DFT results

Calculations on Ga2SiS in I-42d with r2SCAN meta-GGA yield a lattice contribution to the thermal conductivity at room temperature, maximized over direction (Boltzmann equation, r2SCAN functional) of 13.08 W/m-K.
With r2SCAN meta-GGA, we obtain for AgHg2GaS4 in I-42m a lattice contribution to the thermal conductivity at room temperature, maximized over direction (Boltzmann equation, r2SCAN functional) of 0.42 W/m-K and a κL(isotopically pure)/κL(natural) − 1 (r2SCAN, 300 K) of 0.61 %.
With r2SCAN meta-GGA, we obtain for RuAsTe in P2_1/c a lattice contribution to the thermal conductivity at room temperature, maximized over direction (Boltzmann equation, r2SCAN functional) of 23.79 W/m-K and a κL(isotopically pure)/κL(natural) − 1 (r2SCAN, 300 K) of 9.4 %.
Calculations on PbTi2O6 in Pbcn (temperature: 300) with r2SCAN meta-GGA yield a lattice contribution to the thermal conductivity at room temperature, maximized over direction (Boltzmann equation, r2SCAN functional) of 4.54 W/m-K, a r2SCAN-BTE orientationally averaged lattice thermal conductivity at room temperature in the isotopically pure limit of 4.00 W/m-K, a r2SCAN BTE 4ph share of heat-carrying phonon scattering at room temperature of 5.4 %, a Λ at κ_cum/κL = 0.5 (r2SCAN phonon BTE, 300 K) of 37.4 nm, a lattice thermal conductivity along the a axis at room temperature from the Boltzmann transport equation with r2SCAN of 4.26 W/m-K and a b-axis lattice thermal conductivity at room temperature from the Boltzmann transport equation with r2SCAN of 3.09 W/m-K.
Calculations on CdRb2GeTe4 in I-42m with r2SCAN meta-GGA yield a lattice contribution to the thermal conductivity at room temperature, maximized over direction (Boltzmann equation, r2SCAN functional) of 1.20 W/m-K.
With r2SCAN meta-GGA, we obtain for SrAl2O4 in P21 a lattice contribution to the thermal conductivity at room temperature, maximized over direction (Boltzmann equation, r2SCAN functional) of 2.88 W/m-K.
With r2SCAN meta-GGA, we obtain for BaSiO3 in P-1 a lattice contribution to the thermal conductivity at room temperature, maximized over direction (Boltzmann equation, r2SCAN functional) of 1.50 W/m-K.
Calculations on ThPtSn in F-43m with r2SCAN+rVV10 yield a lattice contribution to the thermal conductivity at room temperature, maximized over direction (Boltzmann equation, r2SCAN functional) of 4.46 W/m-K.